Calculated properties

1. SrNiGe2 (space group Cmcm), r2SCAN structure, axes c < a < b: HSE06 ballistic conductance per unit area across the (001) plane 0.639 ×10¹⁵ S/m², ballistic conductance per unit area across the (100) plane 0.516 ×10¹⁵ S/m², ballistic conductance per unit area across the (010) plane 0.389 ×10¹⁵ S/m², ballistic conductance per unit area across the (110) plane 0.515 ×10¹⁵ S/m², ballistic conductance per unit area across the (101) plane 0.567 ×10¹⁵ S/m², ballistic conductance per unit area across the (011) plane 0.630 ×10¹⁵ S/m²
2. Al(111)/wz-Ga0.67Sc0.33N(0001)/Al(111) heterostructure under short-circuit conditions, 8 cation planes thick, ordered alloy with zigzag chains of the rarer cation, fcc Al strained to fit the film, single domain: PBEsol on r2SCAN+rVV10 geometries (remark: not checked against measurements; an electrode reconstructed; an interface reacted) electric field across the film thickness (negative when opposing the polarisation) 1.2 MV/cm
3. InGaZnO4 in the amorphous phase, O atom (bonded to 1 In, 1 Ga and 1 Zn; 2.59 Å from the defect) at an O vacancy holding one H (charge +1; as H on metal; the missing O was bonded to 2 Ga and 1 Zn; nearest metals Ga at 1.8 Å, Zn at 2.0 Å, Ga at 2.8 Å, In at 2.9 Å and In at 3.4 Å): r²SCAN (remark: such values missed their lab check; a learned potential made the glass; includes a lasting rearrangement of the glass) ¹⁷O C_Q 5.15 MHz, ηQ 0.40
4. the gas-phase ion-pair formation e⁻ + InMe(dmae) → In(dmae)⁺ + CH3⁻ + e⁻, dmae: 2-dimethylaminoethoxo: PBE0-D3(BJ)//ωB97X-D3(BJ) (remark: not checked against measurements) reaction threshold energy from thermochemistry at 0 K 8.32 eV
5. Si(100)-(2×1) with H-Si-Si-H surface dimers (one H per dimer atom), reaction SiH3(NSi2H6) → SiH3* + NSi2H6* (opening one of the surface's Si-Si bonds), 1.18 nm² surface unit cell, gas-phase pressure of 10 Pa: transition-state theory on ωB97M-V//r2SCAN+rVV10 (remark: r2SCAN+rVV10 missed its lab check on sticking probabilities; with estimated vibrations) log10 of the rate constant from the adsorbed state in s⁻¹ at 250 °C -7.0
6. electron-impact dissociative attachment of SnCl3(NH2) gas forming SnCl2(NH2) and Cl⁻: ωB97M-V//ωB97X-D3(BJ) (remark: not checked against measurements) reaction threshold energy from thermochemistry at 0 K 0.03 eV
7. gaseous TiCp(OMe), name: (cyclopentadienyl)(methoxo)titanium: binary-encounter-Bethe (BEB) theory on Hartree-Fock orbitals with an ωB97M-V threshold (remark: not checked against measurements; Hartree-Fock's electronic state may differ from DFT's) peak electron-impact TICS 19.0 Å², energy of the electron-impact ionisation cross-section maximum 76 eV
8. amorphous HfO2 with 6.7 OH per nm², reaction O-H* + HfCpCl3 → O-Hf(C5H5)Cl2* + HCl (HfCpCl3 = trichloro(cyclopentadienyl)hafnium) at a full inhibitor layer of (dimethylamino)trimethylsilane (bound by SiMe3(NMe2) + H* → SiC3H9* + C2H7N; 2.5 per nm²), less one molecule per cell,, 1.19 nm² cell, gas at 10 Pa: transition-state theory on r2SCAN+rVV10 (remark: not checked against measurements; one patch of a glass that a learned potential made; with estimated vibrations) Arrhenius activation energy for reaction from the adsorbed state (250 °C) 1.24 eV, log10 of the prefactor of the reaction from the adsorbed state in s⁻¹ at 250 °C 14.1, log10 of the rate constant from the adsorbed state in s⁻¹ at 250 °C 2.2, log kb (base 10, backward reaction, s⁻¹) at 250 °C 10.7, log10 of the reaction probability per surface collision at 250 °C -5.1
9. amorphous Si3N4 with NH2 and NH surface densities of 4.3 and 4.3 nm⁻², respectively, Hf atom (bonded to 4 I, and to 2 N of the surface) of intact adsorbed HfI4, adsorbed at an areal density of 0.86/nm²: PBEsol ΔSCF on r2SCAN+rVV10 geometries (remark: not checked against measurements; one small patch, and a learned potential made the glass; the surface is metastable, as it has a lower form; at best metastable, as a reacted form is lower; less sure, as electrons probably drifted into a level that the hole pulls down; less sure for a transition metal in a compound) Hf 4f7/2 XPS peak shift in binding energy, referenced to Hf with 4 bonded I neighbours in HfI4 vapour -2.43 eV
10. amorphous indium gallium oxide (3:1 In:Ga) with one O replaced by F, Fermi level at the conduction-band minimum, relative to ½F2 and ½O2: HSE06 (remark: a learned potential made the glass; not checked against measurements; some sites trap no further electrons) SD of E_form over sites (charge state +1) 0.40 eV
11. surface reaction SiH3OCH(CH2N(CH3)2)(CH3)(ads) → SiH2OCH(CH2N(CH3)2)(CH3)(ads) + H(ads) on Cu(111): RPBE//rev-vdW-DF2 (remark: it probably has a faster way to split; DFT didn't follow the whole path) Ea,app (from the gas-phase reactant) 0.87 eV
12. wurtzite AlN, N_i-H_i complex, q = -1, S = 1/2, approximate Cs symmetry: DD-PBE0 on HSE06 geometries (remark: this charge is never the stable one) net unpaired spin on all aluminum atoms combined 0.04 electrons, net unpaired spin on all hydrogen atoms combined 0.06 electrons, net unpaired spin on all nitrogen atoms combined 0.90 electrons